First-principles data

At the vdW-DF2 level, Al₃As₅In₂ (Imm2, No. 44) shows a volume of 27.8 Å³/atom.

At the GGA-PBEsol level, the (001) facet of AuNi₂Sn (Cmcm, No. 63) (6.4 Å film) shows a surface energy of 1.27 J/m2.

At the r²SCAN level, the (0001) facet of hcp palladium (11.4 Å film) (remark: doubtful: it includes the strain energy of another functional's geometry) shows a surface energy of 1.38 J/m2. Experiment gives Pd (fcc, Fm-3m) a mean surface energy of 2.1 J/m².

According to CHGNet 0.3.0 (machine-learned potential), the (0001) facet of hcp nickel (8.0 Å film) has a surface energy of 1.72 J/m2. When Ni (phase not stated) is measured, the mean surface energy is 1.81 J/m² (at melting point).

At the r²SCAN level, the (110) facet of Al₄AuCu (Cmme, No. 67) (8.8 Å film) (remark: doubtful: it includes the strain energy of another functional's geometry) shows a surface energy of 0.91 J/m2.

At the GGA-PBE level, the (001) facet of Al₄GeO₈ (C2/m, No. 12) (15.2 Å film) shows a surface energy of 1.41 J/m2.

At the GGA-PBE level, neutral antisite Cu on the Al sublattice in Al₂CoCu (P4/mmm, No. 123) (32-atom cell) shows a density of states within about 0.4 eV of the Fermi level of 0.419 states/eV per atom, a spin polarisation near the Fermi level of 2.15 %, a net spin moment of the cell of 3.611 μB and a largest spin moment on one atom of 0.507 μB.

According to PBE+D3(BJ), Be₂IP (R3m, No. 160) has an energy of formation of -0.27 eV/atom.

According to LDA, the (112̄0) facet of CGeSi₂ (R3m, No. 160) (5.0 Å film) has a theoretical band gap of 0.00 eV.

According to HSE06@PBE, the (100) facet of AlAs₂Ga₂Sb (Pmn2₁, No. 31) (8.2 Å film) has an electron affinity of 3.78 eV.

According to LAK, a Cl atom occupying a N lattice site in CN₂Zr₃ (I4/mmm, No. 139) (1 in 10) has a density of states within about 0.4 eV of the Fermi level of 0.257 states/eV per atom.

At the GGA-PBE level, a neutral Ti-on-Mo antisite in Ti2NbMoN4 (P3m1) (32-atom cell, from the pure elements) shows a defect formation energy of -2.58 eV.

According to GGA-PBEsol, the (112̄0) facet of C₂SiZr (P6₃mc, No. 186) (6.7 Å film) has a mean distance to the nearest neighbour of 1.905 Å, a distance between the film's outermost nuclei of 5.423 Å and a shortest distance between two atoms of 1.804 Å.

At the GGA-PBE level, TiInO3 (R3c) shows a density of 5.923 g/cm³, a mean distance to the nearest neighbour of 2.032 Å, a lattice constant a of 5.452 Å, a lattice constant c of 13.77 Å, a mean distance from In to its 6 nearest neighbours of 2.312 Å and a mean distance from Ti to its 6 nearest neighbours of 2.039 Å.

At the HSE06@PBE level, a sheet of HfS₈Sn₂Zr (Pm, No. 6) (2 layers) shows an electron affinity of 5.00 eV.

At the r²SCAN level, the (100) surface of Nb2V2CN3 (Imm2) (4.3 Å film) (remark: doubtful: the cell isn't fully relaxed) shows a density of states within about 0.2 eV of the Fermi level of 0.892 states/eV per atom.